Simulation summary

Within DFT-PBEsol, Nb8CN5 [C222, orthorhombic] is found to have a density of states within about 0.4 eV of the Fermi level of 0.417 states/eV per atom.

Within DFT (r2SCAN), a neutral In-site vacancy in Zr2InC MAX phase [P63/mmc, hexagonal] (32-atom supercell) is found to have a density of states within about 0.4 eV of the Fermi level of 0.365 states/eV per atom.

PbGeCSi [R3m, rhombohedral] was studied in DFT (r2SCAN), where its density of states within about 0.4 eV of the Fermi level equals 0.066 states/eV per atom.

Within rev-vdW-DF2, Pt6Se5STe6 [P31m, trigonal] (remark: doubtful) is found to have a density of states within about 0.4 eV of the Fermi level of 0.355 states/eV per atom.

V2AlC MAX phase [P63/mmc] was studied in rSCAN, where its density of states within about 0.4 eV of the Fermi level equals 0.519 states/eV per atom.

Within DFT (LDA), a neutral O interstitial in MoN [P63/mmc, hexagonal] (32-atom simulation cell, -0.8% equibiaxial strain parallel to (0001)) is found to have a density of states within about 0.4 eV of the Fermi level of 0.391 states/eV per atom.

A neutral Te vacancy in BaPd2CTe [Pmm2] (30-atom cell) was studied in DFT-PBEsol, where its density of states within about 0.4 eV of the Fermi level equals 0.452 states/eV per atom.

ordered In0.25Al0.125Ga0.625 [Fmmm, orthorhombic] was studied in DFT-PBE, where its density of states within about 0.4 eV of the Fermi level equals 0.417 states/eV per atom.

Within GFN1-xTB (tight binding), TaWMo2S8 [P-6m2, hexagonal] is found to have a density of states within about 0.4 eV of the Fermi level of 0.232 states/eV per atom.

Sr2Co2O5 [P4/mmm, tetragonal] was studied in DFT-PBE (remark: doubtful), where its density of states within about 0.4 eV of the Fermi level equals 0.556 states/eV per atom and its spin polarisation near the Fermi level equals -83.07 %.

ordered Hf0.5Zr0.5V2H4 [I-4, tetragonal] was studied in DFT (r2SCAN), where its density of states within about 0.4 eV of the Fermi level equals 0.451 states/eV per atom.

Within r2SCAN+D3(BJ), α-SnO [P4/nmm] is found to have a density of states within about 0.4 eV of the Fermi level of 0.033 states/eV per atom.

Hf at the W position in ordered W0.5Mo0.5GeSi [Amm2, orthorhombic] (25% Hf-doped) was studied in AM05, where its density of states within about 0.4 eV of the Fermi level equals 0.256 states/eV per atom.

Within DFT (r2SCAN), Cl at the O position in Ni3O4 [I41/amd, tetragonal] (1/16 substitution) is found to have a density of states within about 0.4 eV of the Fermi level of 0.428 states/eV per atom, a spin polarisation near the Fermi level of 58.04 %, a net spin moment of the cell of 9.974 μB and a largest spin moment on one atom of 1.662 μB.

Sc at the Nb position in NbWS4 [P-6m2, hexagonal] (25% Sc-doped) was studied in DFT-PBE (remark: doubtful: the average over energy may be far from the value at the Fermi level itself, and can even change the other way), where its density of states within about 0.4 eV of the Fermi level equals 0.272 states/eV per atom.

cubic YSn3 was studied in DFT-PBE, where its density of states within about 0.4 eV of the Fermi level equals 0.495 states/eV per atom.